DFT results

formula  system  method  remark  N IAO charge (ground state) [e]
nitrided SiO₂ on Si₀.₇₅Ge₀.₂₅(110) biaxially strained to Si  N atom (bonded to 3 Si at 1.72 to 1.75 Å; 0.0 Å from the defect's centre; 0.2 Å into the Si0.75Ge0.25 from the interface) at an N dangling bond (backed by two Si) (charge 0; spin moment 1 μB; 0.2 Å into the Si0.75Ge0.25 from the interface) in a stack  HSE  one small model of the interface; the defect has rebonded away from its first site  -1.07